r²SCAN ΔSCF gives the (Hf_Si + F_O) complex in alpha-quartz SiO2 in P3221, trigonal (charge +1, atom: F with 1 Si at 1.59 Å, part of the defect) (remark: such values missed their lab check, which had only other elements) a F 1s BE shift referenced to the fluorine-on-oxygen defect with charge +1 of -3.28 eV, an initial-state contribution to the F 1s core-level shift relative to substitutional F on the O site in charge state +1 of -3.50 eV and a core-hole screening contribution to the F 1s binding-energy shift with respect to substitutional F_O with charge +1 of 0.22 eV.
PBEsol ΔSCF on r²SCAN geometries gives F_O in alpha-Al2O3 in R-3c, rhombohedral (charge -1, atom: F with 2 Al at 1.73 to 1.91 Å and 2 O at 2.23 to 2.26 Å, part of the defect) (remark: such values missed their lab check, which had only other elements) a F 1s BE shift referenced to the fluorine-on-oxygen defect with charge +1 of -3.21 eV.
HSE06 ΔSCF on r²SCAN geometries predicts that the (F_i + C_Si) complex in Si (charge -1, atom: F with 2 Si at 1.89 to 2.01 Å, part of the defect) (remark: such values missed their lab check, which had only other elements; one k-point can split like atoms by about 0.3 eV) has a F 1s XPS chemical shift vs. interstitial F (q = +1) of -3.82 eV.
r²SCAN ΔSCF on r²SCAN+rVV10 geometries gives an F atom (bonded to Hf of the surface; accepting an H bond from O) of reacted HF (split into F (on Hf) and H (on O)) on clean m-HfO2(-111) (areal coverage of 0.76 per square nanometer) (remark: not checked against measurements; other products may be lower) a F 1s BE shift (reference: F attached to H in HF vapor) of -5.13 eV, an initial-state contribution to the fluorine 1s chemical shift from fluorine bonded to hydrogen in HF vapour of -1.47 eV and a screening contribution to the F 1s binding energy shift with respect to F bound to H in gaseous HF of -3.66 eV.